{"compound": "YScO2S", "space_group": "P4mm, #99", "method": "DFT-PBEsol", "remark": "doubtful", "lattice thermal conductivity parallel to c (300 K) [W/mK]": 9.467}
{"compound": "palmierite-type Ba3Nb2O8", "method": "HISS", "calculated energy gap [eV]": 6.91}
{"compound": "NbIr", "space_group": "P4/mmm", "system": "-1% uniaxial strain along [100]", "method": "SCAN", "DOS within ~0.2 eV of EF [states/eV per atom]": 0.769, "average vF [10⁵ m/s]": 6.402}
{"compound": "TaRh2Zn", "space_group": "Pmmm, #47", "method": "DFT-PBEsol", "incompressibility [GPa]": 228}